{"formula": "hexagonal Au2Al2Sn", "sg": "#194", "xc": "r²SCAN", "field gradient Vzz (Au) [×10²¹ V/m²]": -1.30, "field gradient's asymmetry (Au)": 0.00, "quadrupole coupling size (Au) [MHz]": 17.2, "highest NQR line (Au) [MHz]": 8.59}
{"formula": "monoclinic RbAuZrTe3", "sg": "#11", "xc": "r²SCAN+rVV10", "field gradient Vzz (Au) [×10²¹ V/m²]": 5.03, "field gradient's asymmetry (Au)": 0.51}
{"formula": "Mg2OsH4", "sg": "Cmcm", "xc": "r²SCAN", "field gradient Vzz (Os) [×10²¹ V/m²]": -10.4, "field gradient's asymmetry (Os)": 0.61}
{"formula": "hexagonal UHg2", "sg": "#191", "xc": "r²SCAN", "field gradient Vzz (Hg) [×10²¹ V/m²]": 19.8, "field gradient's asymmetry (Hg)": 0.07, "quadrupole coupling size (Hg) [MHz]": 185, "highest NQR line (Hg) [MHz]": 92.7}
{"formula": "monoclinic Na2OsO5(O2)", "sg": "#4", "xc": "r²SCAN", "field gradient Vzz (Os) [×10²¹ V/m²]": -45.6, "field gradient's asymmetry (Os)": 0.56, "quadrupole coupling size (Os) [MHz]": 949, "highest NQR line (Os) [MHz]": 499}
{"formula": "Sc3Ag3Au2", "sg": "P-62m", "xc": "r²SCAN", "field gradient Vzz (Au) [×10²¹ V/m²]": 20.4, "field gradient's asymmetry (Au)": 0.00, "quadrupole coupling size (Au) [MHz]": 269, "highest NQR line (Au) [MHz]": 135}
{"formula": "monoclinic Ba8PtAg2In", "sg": "#10", "xc": "r²SCAN", "field gradient Vzz (Pt) [×10²¹ V/m²]": -10.0, "field gradient's asymmetry (Pt)": 0.37}
{"formula": "KNiCoF6", "sg": "C2", "xc": "r²SCAN+U", "field gradient Vzz (K) [×10²¹ V/m²]": -1.71, "field gradient's asymmetry (K)": 0.17, "quadrupole coupling size (K) [MHz]": 2.49, "highest NQR line (K) [MHz]": 1.25, "field gradient Vzz (Ni) [×10²¹ V/m²]": 0.80, "field gradient's asymmetry (Ni)": 0.35}
{"formula": "NbIrAl2", "sg": "P4/mmm", "xc": "r²SCAN", "field gradient Vzz (Ir) [×10²¹ V/m²]": 10.3, "field gradient's asymmetry (Ir)": 0.00}
{"formula": "orthorhombic Ir2Te3", "sg": "#60", "xc": "r²SCAN", "field gradient Vzz (Ir) [×10²¹ V/m²]": 2.84, "field gradient's asymmetry (Ir)": 0.71, "quadrupole coupling size (Ir) [MHz]": 56.0, "highest NQR line (Ir) [MHz]": 30.3}
{"formula": "tetragonal Pd2Cu9Au", "sg": "#123", "xc": "r²SCAN", "field gradient Vzz (Au) [×10²¹ V/m²]": -1.41, "field gradient's asymmetry (Au)": 0.00}
{"formula": "La5Zn2Ga", "sg": "I4/mcm", "xc": "r²SCAN", "field gradient Vzz (Zn) [×10²¹ V/m²]": 2.73, "field gradient's asymmetry (Zn)": 0.55, "quadrupole coupling size (Zn) [MHz]": 8.05, "highest NQR line (Zn) [MHz]": 2.30, "field gradient Vzz (Ga) [×10²¹ V/m²]": 3.14, "quadrupole coupling size (Ga) [MHz]": 13.0}
{"formula": "tetragonal Sr4Ag", "sg": "#87", "xc": "r²SCAN", "field gradient Vzz (Sr) [×10²¹ V/m²]": 1.83, "field gradient's asymmetry (Sr)": 0.68, "quadrupole coupling size (Sr) [MHz]": 13.5, "highest NQR line (Sr) [MHz]": 2.17, "field gradient Vzz (Ag) [×10²¹ V/m²]": 0.55, "field gradient's asymmetry (Ag)": 0.00}
{"formula": "monoclinic Ba4AgIn", "sg": "#15", "xc": "r²SCAN", "field gradient Vzz (Ag) [×10²¹ V/m²]": 7.65, "field gradient's asymmetry (Ag)": 0.68, "field gradient Vzz (In) [×10²¹ V/m²]": 7.76, "field gradient's asymmetry (In)": 0.78, "quadrupole coupling size (In) [MHz]": 145, "highest NQR line (In) [MHz]": 22.9}
{"formula": "rhombohedral Mg2Pt3Sb", "sg": "#166", "xc": "r²SCAN", "field gradient Vzz (Pt) [×10²¹ V/m²]": -18.6, "field gradient's asymmetry (Pt)": 0.91}
{"formula": "Ca3Ir2Ga4", "sg": "C2/m", "xc": "r²SCAN", "field gradient Vzz (Ir) [×10²¹ V/m²]": 16.3, "field gradient's asymmetry (Ir)": 0.05, "quadrupole coupling size (Ir) [MHz]": 322, "highest NQR line (Ir) [MHz]": 161}
{"formula": "Pd2Au2Zn3", "sg": "C2/m", "xc": "r²SCAN", "field gradient Vzz (Au) [×10²¹ V/m²]": 21.0, "field gradient's asymmetry (Au)": 0.03}
{"formula": "orthorhombic ScIrGe", "sg": "#62", "xc": "r²SCAN", "field gradient Vzz (Ir) [×10²¹ V/m²]": -14.0, "field gradient's asymmetry (Ir)": 0.66}
{"formula": "tetragonal HfRhAuZn", "sg": "#119", "xc": "r²SCAN", "field gradient Vzz (Hf) [×10²¹ V/m²]": -2.76, "quadrupole coupling size (Hf) [MHz]": 225, "highest NQR line (Hf) [MHz]": 48.1}
{"formula": "tetragonal YTi2Pt2", "sg": "#139", "xc": "r²SCAN", "field gradient Vzz (Pt) [×10²¹ V/m²]": -12.5, "field gradient's asymmetry (Pt)": 0.00}
{"formula": "monoclinic Sr6ZnOs2O12", "sg": "#12", "xc": "r²SCAN", "field gradient Vzz (Os) [×10²¹ V/m²]": 2.74, "field gradient's asymmetry (Os)": 0.30}
{"formula": "monoclinic RbAuH4", "sg": "#15", "xc": "r²SCAN", "field gradient Vzz (Au) [×10²¹ V/m²]": 96.5, "field gradient's asymmetry (Au)": 0.01}
{"formula": "monoclinic Pt2IrSe6", "sg": "#12", "xc": "r²SCAN+rVV10", "field gradient Vzz (Ir) [×10²¹ V/m²]": 13.6, "field gradient's asymmetry (Ir)": 0.39, "quadrupole coupling size (Ir) [MHz]": 268, "highest NQR line (Ir) [MHz]": 137}
{"formula": "Cu3AuSn", "sg": "P213", "xc": "r²SCAN", "field gradient Vzz (Au) [×10²¹ V/m²]": -1.64, "field gradient's asymmetry (Au)": 0.00}